Simulation summary

potassium manganese sulfide K₂MnS₂ (No. 72) by r2SCAN → heat of formation -1.35 eV/atom
scandium gold germanide ScAuGe (No. 186) by the RPA on the bulk modulus (on r2SCAN's orbitals) → bulk modulus in the random-phase approximation 115 GPa
(331)-oriented Heusler Co₂ZrAl surface by r2SCAN → work function Φ 3.72 eV
LaCo3GeC (P6/mmm), no spin by r2SCAN → G-modulus 79.2 GPa, modulus of elasticity in tension 207 GPa